Computed values

Q: What does hybrid DFT (HSE06) give for a pair made of carbon-site oxygen and an interstitial fluorine atom in 4H-SiC (4H polytype, charge 0, spin 1/2, on the quasi-cubic site of C, about Cs symmetry, nucleus: C with 4 Si at 1.87 to 1.89 Å, 4.46 Å from the atom with the most spin, mean of 2 alike)?
A: The A(¹³C) principal value (smallest in magnitude) is 32.4 MHz, the intermediate-magnitude principal value of the ¹³C hyperfine tensor is 32.5 MHz, the ¹³C hyperfine tensor eigenvalue with the largest absolute value is 35.7 MHz and the core spin-polarisation contribution to the ¹³C Fermi contact term is -0.20 MHz.